Q: What does r2SCAN give for an O atom (bonded to 1 In, 1 Ga and 1 Zn; 3.39 Å from the defect) at an O vacancy (charge 0; the missing O was bonded to 2 In, 1 Ga and 1 Zn; nearest metals Ga at 1.6 Å, Zn at 1.7 Å, In at 2.5 Å, In at 3.2 Å and Ga at 3.8 Å) in reduced-density amorphous InGaZnO4 (ρ = 5.24 g cm⁻³) (remark: such values missed their lab check; a learned potential made the glass)?
A: The quadrupole coupling C_Q of ¹⁷O is 5.23 MHz and the field-gradient asymmetry η is 0.31.